{"formula": "[Hf(HPO4)(H2PO4)(OH)3(H2O)]²⁻(aq)", "case": "distorted octahedral, singlet, ligand bound by 2 phosphoryl O, protonated at phosphoryl O ×3; ligand, in any protonation state: phosphate", "xc": "B3LYP-D4/C-PCM with no outer waters", "highest harmonic vibrational frequency [cm⁻¹]": 3854}
{"formula": "V/N co-substituted polar orthorhombic HfO2, V at 12.5% of the cation sublattice and N at 6.25% of the anion sublattice", "case": "stress-free, one quasi-random Hf28V4O60N4 cell, single domain, axis 1 the long one and 3 along the polarization as counted from fluorite", "xc": "hybrid DFT (HSE06)", "remark": "not checked against measurements", "elastic constant C44 [GPa]": 82, "elastic constant C55 [GPa]": 35, "elastic constant C66 [GPa]": 88}
{"formula": "Co at the Σ5 symmetric tilt grain boundary on the (210) plane with [001] tilt axis in fcc Ir", "case": "substituting for Ir 1.2 Å from the boundary plane, one solute atom per 0.83 nm²", "xc": "DFT (r2SCAN)", "remark": "this method missed its lab check", "solute segregation energy, referenced to a substitutional site in bulk Ir (negative values favour segregation) [eV]": -0.21}
{"formula": "a Ga dangling bond (backed by three N) with Zn in place of the Ga near the interface of Si3N4 on the polar faces of GaN", "case": "0.6 Å into the GaN from interface 1, the Ga face, (0001), of GaN against Si3N4", "xc": "HISS", "remark": "one site in one model; shallow levels aren't counted", "q (E_VBM ≤ E_F ≤ E_CBM, GaN) [e]": 0.00}
{"formula": "a-InGaZnO (In:Ga:Zn = 1:2:1)", "case": "In atom (bonded to 5 O; 2.95 Å from the defect) at interstitial H (charge +1; as a hydroxyl; nearest metals Ga at 2.3 Å, Ga at 2.4 Å, In at 2.8 Å, Ga at 2.9 Å and In at 3.0 Å)", "xc": "DFT (r2SCAN)", "remark": "not checked against measurements; a learned potential made the glass; includes a lasting rearrangement of the glass; without the cell's charged background, about 0.2 eV higher per unit of positive charge; with the core hole its sign may differ", "initial-state ΔBE(In 1s) vs. the In mean in the defect-free film [eV]": -0.09, "In 1s BE shift (initial state only, same atom, defective minus pristine) [eV]": 0.11}
{"formula": "Al-terminated D023-ZrAl3(110) covered by a N(CH3)2 adlayer", "case": "1.47 nm² cell", "xc": "r2SCAN+rVV10//rev-vdW-DF2", "remark": "not checked against measurements", "E_f/adsorbate (mean) at 4.8 per nm², gas references CH4, NH3 and H2 [eV]": 1.13, "E_f/adsorbate (mean) at 5.4 per nm², gas references CH4, NH3 and H2 [eV]": 1.31, "E_f/adsorbate (mean) at 6.1 per nm², gas references CH4, NH3 and H2 [eV]": 1.60}
{"formula": "wurtzite AlN", "case": "Y dopant on an Al site adjacent to a B dopant on an Al site, in its lowest form at each charge", "xc": "hybrid DFT (HSE06)", "remark": "not checked against measurements", "(+1/0) donor level above the valence band [eV]": 0.89, "pressure derivative of the (+1/0) level position above the valence-band maximum [meV/GPa]": -17, "∂(E_CBM − ε(+1/0))/∂P [meV/GPa]": 60}
{"formula": "gas-phase dissociative electron attachment e⁻ + AsH(NEt2)2 → AsH(NEt2)⁻ + NEt2", "xc": "PBE0-D3(BJ)//ωB97X-D3(BJ)", "remark": "not checked against measurements", "0 K thermochemical threshold energy [eV]": 1.22}
{"formula": "the gas-phase oxidative addition Mo(CO)5 + H2S → MoH(SH)(CO)5", "xc": "ωB97M-V//ωB97X-D3(BJ)", "ratio of the Eckart tunneling-corrected to the uncorrected rate constant for the highest TS at 100 °C": 1, "ratio of the Eckart tunneling-corrected to the uncorrected rate constant for the highest TS at 200 °C": 1, "ratio of the Eckart tunneling-corrected to the uncorrected rate constant for the highest TS at 300 °C": 1, "ratio of the Eckart tunneling-corrected to the uncorrected rate constant for the highest TS at 400 °C": 1}
{"formula": "single Mn adatom at a square-microfacet (A-type) step on the Ru(0001) surface", "xc": "transition-state theory on PBEsol", "remark": "the same calculation in r2SCAN+rVV10 missed its lab check on barriers; the prefactor is assumed, and may be tenfold off", "frequency per pathway of exchange descent at the step edge at 25 °C [s⁻¹]": 15, "frequency per pathway of exchange descent at the step edge at 100 °C [s⁻¹]": 2700, "frequency per pathway of exchange descent at the step edge at 250 °C [s⁻¹]": 1e+06, "frequency per pathway of exchange descent at the step edge at 400 °C [s⁻¹]": 2.7e+07}
{"formula": "adsorbed Pd 6-mer on clean rutile-type TiO2(110)", "case": "unreacted with the surface", "xc": "HSE06+D3(BJ)//r2SCAN+rVV10", "remark": "the same calculation in r2SCAN+rVV10 missed its lab check; depends on the slab's thickness", "heaped or upright form energy, taken relative to the flat-lying form [eV]": -0.82}
{"formula": "clean Cu2O(111) surface", "case": "C atom (in C3H9Si; bonded to 3 H and Si; one of 3 alike) of reacted SiHMe3 (split into C3H9Si (on O) and OH (with O from the slab, with no bond to the surface)), coverage 0.81 per nm²", "xc": "r2SCAN+rVV10", "remark": "another termination may be more stable; the surface is metastable, as it has a lower form; includes a rearrangement of the slab; other products may be lower", "minimum bond distance r_min(C–H) [Å]": 1.09, "distance from C to its farthest bonded H neighbor [Å]": 1.10, "carbon–silicon bond length [Å]": 1.85, "height above the topmost non-hydrogen atom of the adsorbate-free surface [Å]": 2.4}
{"formula": "c-Si", "case": "lattice vacancy adjacent to a substitutional Au atom, in its lowest form at each charge", "xc": "DFT (r2SCAN)", "algebraically smallest eigenvalue of P_ij, the elastic dipole tensor, in the -1 charge state with E_F at the valence-band edge (positive if the crystal expands) [eV]": -31.0, "second-largest principal value of the elastic dipole tensor P_ij at q = -1 with the Fermi level at the valence band edge (positive sign for expansion) [eV]": -13.3, "largest principal value of the elastic dipole tensor in charge state -1 with the Fermi level at the VBM (positive for lattice expansion) [eV]": -13.3}
{"formula": "Ge", "sg": "Fd-3m", "case": "Mn dopant on the Ge lattice site at the Shockley partial with 90° between its line and Burgers vector, Burgers vector 1/6⟨112⟩, line along ⟨110⟩, glide plane (111), core structure: glide set, with the double-period reconstruction, one defect per 16.1 Å of line", "xc": "HSE06 on r2SCAN geometries", "remark": "the same calculation in r2SCAN missed its lab check in Si; an electronic state is unsure", "binding energy to the dislocation (positive = attractive) for a mid-gap Fermi level, charge state -1 at the core and -2 in the bulk [eV]": 1.03, "binding energy to the dislocation in charge state -1 (positive = attractive) [eV]": 1.09}
{"formula": "a-InGaZnO (In:Ga:Zn = 2:3:1)", "case": "O atom (of a hydroxyl; neighbours Ga at 1.83 Å (which has 4 O), In at 2.15 Å (6 O); H at 1.043 Å; 1.04 Å from the defect) at interstitial H (charge -1; as a hydroxyl; nearest metals Ga at 2.4 Å, Ga at 2.5 Å, In at 2.6 Å, Ga at 2.8 Å and In at 3.2 Å)", "xc": "LAK on r2SCAN geometries", "remark": "such values missed their lab check; a learned potential made the glass; the structure isn't a minimum in HSE06; metals trap two of the electrons, and in HSE06 such forms are almost never as stable as charge +1", "electric quadrupole coupling constant C_Q of the O-17 nucleus [MHz]": 6.22, "η_Q": 0.24}
{"formula": "gaseous GeFCl3", "case": "name: trichlorofluorogermane", "xc": "binary-encounter-Bethe (BEB) theory on G0W0 levels//ωB97X-D3(BJ)", "remark": "not checked against measurements", "electron-impact total ionization cross section (TICS) at 200 eV [Å²]": 10.2, "electron-impact total ionization cross section (TICS) at 500 eV [Å²]": 5.99, "electron-impact total ionization cross section (TICS) at 1000 eV [Å²]": 3.63}